DFT results

We ran r²SCAN+U on V$_2$GaNaCl$_6$ (P312) and found that its crystallographic density D$_x$ is 2.83 g/cm³.